Computed values

Crystal & Space group & System & Method & Remark & Result \\
\hline
anatase (O2Ti) & - & Bi-for-Ti substitution (Bi_Ti), in its lowest form at each charge & DFT-HSE06 & not checked against measurements & relaxation volume (charge +1, Fermi level at the valence band top) 12.0 Å³; relaxation volume (charge +1, Fermi level at the conduction band bottom) 11.8 Å³; slope of the formation energy with tensile biaxial strain in the (001) plane (charge +1, Fermi level at the valence band top) -88 meV/%; slope of the formation energy with tensile strain under uniaxial stress along [100] (charge +1, Fermi level at the valence band top) -35 meV/% \\
wurtzite AlN & P63mc & interstitial Zr, in the lowest form on its migration path & DFT-r2SCAN & not checked against measurements & relaxation volume (charge +2, Fermi level at the valence band top) 24.0 Å³; relaxation volume (charge +2, Fermi level at the conduction band bottom) 37.5 Å³ \\
HfO2 & Pca21 & Lu on Hf's site, in its lowest form at each charge & DD-r²SCAN & not checked against measurements & relaxation volume (charge -1, Fermi level at the valence band top) 5.4 Å³; relaxation volume (charge -1, Fermi level at the conduction band bottom) 3.6 Å³; slope of the formation energy with tensile biaxial strain in the (001) plane (charge -1, Fermi level at the valence band top) -102 meV/%; slope of the formation energy with tensile strain under uniaxial stress along [100] (charge -1, Fermi level at the valence band top) -8 meV/% \\
BN & F-43m & C–vacancy defect pair (C_N–V_N), in its lowest form at each charge & DFT-r2SCAN & not checked against measurements & relaxation volume (charge +2, Fermi level at the valence band top) 6.1 Å³; relaxation volume (charge +2, Fermi level at the conduction band bottom) 7.2 Å³; slope of the formation energy with tensile biaxial strain in the (001) plane (charge +2, Fermi level at the valence band top, minimum over orientations) -262 meV/%; slope of the formation energy with tensile biaxial strain in the (001) plane (charge +2, Fermi level at the valence band top, maximum over orientations) -180 meV/%; slope of the formation energy with tensile strain under uniaxial stress along [110] (charge +2, Fermi level at the valence band top, minimum over orientations) -141 meV/%; slope of the formation energy with tensile strain under uniaxial stress along [110] (charge +2, Fermi level at the valence band top, maximum over orientations) -65 meV/% \\
β-CSi & - & N interstitial (N_i), in its lowest form at each charge & DD-r²SCAN & the spin is unsure; not checked against measurements & relaxation volume (charge +1, Fermi level at the valence band top) 10.4 Å³; relaxation volume (charge +1, Fermi level at the conduction band bottom) 10.1 Å³; slope of the formation energy with tensile biaxial strain in the (001) plane (charge +1, Fermi level at the valence band top, minimum over orientations) -356 meV/%; slope of the formation energy with tensile biaxial strain in the (001) plane (charge +1, Fermi level at the valence band top, maximum over orientations) -37 meV/%; slope of the formation energy with tensile strain under uniaxial stress along [110] (charge +1, Fermi level at the valence band top, minimum over orientations) -189 meV/%; slope of the formation energy with tensile strain under uniaxial stress along [110] (charge +1, Fermi level at the valence band top, maximum over orientations) -6 meV/% \\
HfO4Si & I4_1/amd & F-for-O substitution (F_O), in its lowest form at each charge & DD-r²SCAN & not checked against measurements & relaxation volume (charge +1, Fermi level at the valence band top) 1.0 Å³; relaxation volume (charge +1, Fermi level at the conduction band bottom) 4.9 Å³; slope of the formation energy with tensile biaxial strain in the (001) plane (charge +1, Fermi level at the valence band top) -17 meV/%; slope of the formation energy with tensile strain under uniaxial stress along [100] (charge +1, Fermi level at the valence band top, minimum over orientations) -38 meV/%; slope of the formation energy with tensile strain under uniaxial stress along [100] (charge +1, Fermi level at the valence band top, maximum over orientations) 22 meV/% \\
tantalum silicide (TaSi2) & P6_222 & oxygen displaced off-center from the tantalum lattice site & DFT-r2SCAN & - & relaxation volume (243-site supercell) 0.1 Å³; distance from the defect atom to the nearest Si atom 1.75 Å; displacement of the O defect atom from the center of its site 1.35 Å; Bader charge of the O defect atom -1.76 e \\
β-Si3N4 & P63/m & B on Si's site next to C on N's site, in its lowest form at each charge & DFT-r2SCAN & not checked against measurements & relaxation volume (charge 0) -5.2 Å³; slope of the formation energy with tensile biaxial strain in the (001) plane (charge 0) -63 meV/%; slope of the formation energy with tensile strain under uniaxial stress along [100] (charge 0, minimum over orientations) -26 meV/%; slope of the formation energy with tensile strain under uniaxial stress along [100] (charge 0, maximum over orientations) -12 meV/% \\
C & Fd-3m & Al on C's site next to a vacancy of C, in its lowest form at each charge & DD-r²SCAN & - & relaxation volume (charge 0) 4.9 Å³; slope of the formation energy with tensile biaxial strain in the (001) plane (charge 0, minimum over orientations) -316 meV/%; slope of the formation energy with tensile biaxial strain in the (001) plane (charge 0, maximum over orientations) -226 meV/%; slope of the formation energy with tensile strain under uniaxial stress along [110] (charge 0, minimum over orientations) -272 meV/%; slope of the formation energy with tensile strain under uniaxial stress along [110] (charge 0, maximum over orientations) -22 meV/% \\
α-Al2O3 & - & Ga-for-Al substitution (Ga_Al), in its lowest form at each charge & DFT-r2SCAN & not checked against measurements & relaxation volume (charge 0) 2.9 Å³; slope of the formation energy with tensile biaxial strain in the (001) plane (charge 0) -80 meV/%; slope of the formation energy with tensile strain under uniaxial stress along [100] (charge 0) -28 meV/% \\
A-La2O3 & - & O vacancy (V_O), in its lowest form at each charge & DD-r²SCAN & not checked against measurements & relaxation volume (charge +1, Fermi level at the valence band top) 4.5 Å³; relaxation volume (charge +1, Fermi level at the conduction band bottom) 4.9 Å³ \\
wurtzite OZn & - & Co-for-Zn substitution (Co_Zn), in its lowest form at each charge & DD-r²SCAN & not checked against measurements & relaxation volume (charge 0) 0.5 Å³; slope of the formation energy with tensile biaxial strain in the (001) plane (charge 0) -7 meV/%; slope of the formation energy with tensile strain under uniaxial stress along [100] (charge 0) -2 meV/% \\